First-principles data

When a surface Y atom (bonded to 5 O; 1.4 Å below the adsorbate-free surface's top heavy atom) beside the adsorbed product of the step O-H* + HfCl4 → O-HfCl3* + HCl on hydroxylated (111) surface of bixbyite-type Y2O3 with a bridging OH coverage of 3.1 nm⁻² (θ = 0.52 nm⁻²) is calculated with PBEsol ΔSCF on r²SCAN+rVV10 geometries (remark: its lab check passed, but had no case like this; its calibration, in a metal, may not carry over; the product may have lower forms; less sure for a transition metal in a compound), the core-level Y 3d5/2 binding energy (from the vacuum level of the adsorbate-free surface, calibrated to one measured line) is 160.18 eV.